Fe$_4$PtNi in P6/mmm, ε$_{biax}$ = -2% in the (0001) plane by EAM (force field) => E(ε) − E(0) 13.92 meV per atom, mean in-plane stress σ$_∥$ (positive = tensile) -10.32 GPa
Y$_3$GaO$_6$ in Cmc2$_1$, +2% equibiaxial strain in (001), other strain components zero by GGA-PBEsol (remark: doubtful) => directionally averaged hole effective mass (harmonic mean) 1.748 m_e
ScNiAl$_2$ in Cmcm, +3.6% strain applied along the [100] axis by r²SCAN => longest Ni–X distance (X = first-shell neighbor) 2.976 angstrom, average transverse strain -1.121 %
URh2Ge2 in Fmmm by r²SCAN => electronic DOS in a window of about ±0.4 eV centered on the Fermi energy 0.703 states/eV per atom, largest on-site spin moment 2.494 μ_B